First-principles data

## BNi2 in I4/mcm, nitrogen substitutional on boron, 1 of 8 replaced
r2SCAN meta-GGA results
length of lattice vector a: 4.905 Å
c: 4.280 Å
average distance from the dopant site to its 10 nearest neighbors: 2.153 Å
relative change in volume per atom: 0.619 %

## PdPt3Si4Ti4 in P-43m
PET-OMAD-S (machine-learned potential) results
ΔHf: -0.9 eV/atom

## AsGa (110) surface, 16.1 Å thick film
vdW-DF-C09 results
E_vac − E_VBM: 4.9 eV
lab value: ionisation energy = 5.47 eV (single crystal, (110) face, cleaved surface, photoelectric yield spectra)

## ordered Ga0.5Al0.5P (11-20) surface in R3m, 11.6 Å thick film
PW91 results
E_vac − E_VBM: 5.6 eV

## InN4Sc2Y (100) surface in I-4m2, 6.9 Å thick film
DFT (PBE) results
remark: doubtful: it includes the strain energy of another functional's geometry
surface energy: 0.9 J/m^2

## Pb5S4Se2Sn in P2/m, neutral sulfur antisite on the lead site (site 3 of 3), vs. pure elements, 24 atoms/cell
AM05 results
remark: doubtful: it includes the strain energy of another functional's geometry
formation enthalpy: 2.9 eV

## zinc-blende SZn in F-43m, neutral zinc vacancy, 32 atoms per supercell
PW91 results
remark: doubtful: the moment doesn't fit the electron count, so bands are partly filled on this k-mesh
net spin magnetization integrated over the cell: 0.889 μB
maximum local spin moment: 0.151 μB

## Mo2N (10-11) surface in R-3m, 12.2 Å thick film
PET-OMat-S (machine-learned potential) results
surface energy: 2.1 J/m^2

## Ga4SSe2Te in Cm
r²SCAN+D3(BJ)-ATM results
average volume per atom: 25 A^3/atom

## Ba2NbO6Zr in P4/mmm
DFT (PBE) results
near-Fermi-level density of states (DOS, window half-width ≈ 0.4 eV): 0.210 states/eV per atom

## C3NbTa2 in I4/mmm
DFT (PBEsol) results
length of lattice vector a: 3.139 Å
c: 13.35 Å

## Al2MgO6Si in P-3m1, neutral magnesium antisite on the silicon site, 40 atoms per supercell
r²SCAN+D4 results
remark: doubtful: the moment doesn't fit the electron count, so bands are partly filled on this k-mesh
net spin magnetization integrated over the cell: 1.795 μB
maximum local spin moment: 0.173 μB